## In$_2$TaPO$_8$ [Cmmm], at p = 6 GPa
DFT-r2SCAN results
m$_e$*: 0.82 m0

## Cd$_8$SeTe$_7$ [Pmm2]
DFT-HSE06 results
m$_e$*: 0.10 m0

## ZrMo$_2$O$_8$ [P$\bar{3}$m1], uniaxial strain ε = +2% along [11$\bar{2}$0]
rev-vdW-DF2 results
remark: doubtful: the cells may differ in a second way, such as a distortion that only some of them made, so their differences needn't come from the stated change
m$_e$*: 1.00 m0

## K3SF [Pm-3m]
WC results
m$_e$*: 0.33 m0

## Cd$_3$SSe$_2$ [P3m1]
DFT-r2SCAN results
m$_e$*: 0.11 m0

## C$_4$H$_{10}$Cl$_2$N$_{10}$Zn [C2/c], at p = 12 GPa
r2SCAN+rVV10 results
remark: doubtful
m$_e$*: 4.01 m0

## CSe2 [Pa-3]
DFT (LDA) results
m$_e$*: 1.38 m0

## C$_6$H$_4$FNO [P2$_1$]
r2SCAN+D3(BJ) results
remark: doubtful
m$_e$*: 2.86 m0